SrCaI4 (space group P2/m), sheet, 1 layer
functional: r²SCAN+D3(BJ)
remark: doubtful
effective mass of electrons: 0.59 m_e

SbAt3 (space group R-3, rhombohedral)
functional: HSE06+D3(BJ)
effective mass of electrons: 0.34 m_e

Cs2Ca2H2Cl3F (space group Fmmm, orthorhombic)
functional: MS0
effective mass of electrons: 0.66 m_e

Mg2VI6 (magnesium vanadium iodide) (space group C2/m, monoclinic), two-dimensional structure, thickness 1 layer
functional: r²SCAN+D3(BJ)
effective mass of electrons: 1.56 m_e

LaAlS3 (space group R-3c)
functional: r2SCAN meta-GGA
effective mass of electrons: 0.73 m_e

BaSn2Te3 (barium tin telluride) (space group P-3m1, trigonal)
functional: optB88-vdW
effective mass of electrons: 0.18 m_e

SrPdF6 (strontium palladium fluoride) (space group R-3m, rhombohedral)
functional: WC
remark: doubtful
effective mass of electrons: 1.60 m_e

Bi2Te3 (bismuth telluride) (space group Pnma, orthorhombic)
functional: r²SCAN+D3(BJ)
remark: doubtful
effective mass of electrons: 0.22 m_e
experimental value: Bi2Te3 (tetradymite, R-3m): electron mass = 0.58 m_e (density-of-states)

Cs4CdFeF8 (space group Cmmm)
functional: DFT (PBEsol)
remark: doubtful
effective mass of electrons: 0.57 m_e

YSc2Al2N5 (yttrium scandium aluminum nitride) (space group C2/m, monoclinic)
functional: DFT (PBEsol)
remark: doubtful
effective mass of electrons: 0.36 m_e

Ba4ZrTa2RuO12 (space group R-3m, rhombohedral)
functional: r2SCAN meta-GGA
effective mass of electrons: 0.95 m_e

ordered Mg0.5Zn0.5Se (space group Pna21, orthorhombic)
functional: r2SCAN meta-GGA
effective mass of electrons: 0.18 m_e

SbSeCl (space group R-3m), sheet, 5 layers
functional: HSE12+SOC
effective mass of electrons: 0.20 m_e

ordered AlP0.5As0.5 (space group Pca21, orthorhombic)
functional: sX-LDA
effective mass of electrons: 0.13 m_e

ordered Sc0.2Al0.8N (space group Immm, orthorhombic)
functional: r²SCAN+rVV10
effective mass of electrons: 0.52 m_e

Cd2Si2As3P (space group C2, monoclinic)
functional: HSE06 hybrid DFT
effective mass of electrons: 0.15 m_e

Cs3GaF6 (cesium gallium fluoride) (space group R-3, rhombohedral)
functional: DFT (PBEsol)
effective mass of electrons: 0.44 m_e

BaIn2Te4 (space group P4/nbm)
functional: MS-PBEl
effective mass of electrons: 0.28 m_e

Lu2SnGeO7 (space group Imma, orthorhombic)
functional: DFT (PBEsol)
effective mass of electrons: 0.31 m_e

Tl2TeCl2Br4 (space group C2/m, monoclinic)
functional: r2SCAN meta-GGA
effective mass of electrons: 0.54 m_e

ordered Cd0.75Hg0.25S (space group Pm, monoclinic)
functional: DFT (PBEsol)
effective mass of electrons: 0.07 m_e

Zr3TiNi4In2Sb2 (space group C2, monoclinic)
functional: HSE06 hybrid DFT
remark: doubtful
effective mass of electrons: 0.39 m_e

KLi2SbSe4 (space group I-42m)
functional: mBEEF
effective mass of electrons: 0.65 m_e

SiGeC4N8 (space group P-43m)
functional: r2SCAN meta-GGA
remark: doubtful
effective mass of electrons: 1.13 m_e

Mg2CuAs2O8 (space group P-1)
functional: DFT (PBEsol)
remark: doubtful: two programs disagree under PBEsol
effective mass of electrons: 6.53 m_e

In2Te5 (indium telluride) (space group C2/m, monoclinic)
functional: r²SCAN+D3(BJ)
effective mass of electrons: 0.31 m_e

Al2Si2S5O (space group Cm, monoclinic)
functional: r2SCAN meta-GGA
remark: doubtful
effective mass of electrons: 0.45 m_e

BaSrHfSe4 (barium strontium hafnium selenide) (space group Pm, monoclinic)
functional: BEEF-vdW
effective mass of electrons: 0.66 m_e

Cs2AgAuCl2F4 (space group Fmmm, orthorhombic)
functional: DFT (PBEsol)
remark: doubtful: the gap is so narrow that the bands may be inverted
effective mass of electrons: 0.18 m_e

LiCaCoH6 (lithium calcium cobalt hydride) (space group F-43m, cubic)
functional: DFT (PBEsol)
effective mass of electrons: 0.65 m_e

Sr4Zn3HgO8 (strontium zinc mercury oxide) (space group R-3m, rhombohedral)
functional: DFT (PBEsol)
effective mass of electrons: 0.55 m_e

Y6TaNbO14 (yttrium tantalum niobium oxide) (space group C2, monoclinic)
functional: SCAN
effective mass of electrons: 1.39 m_e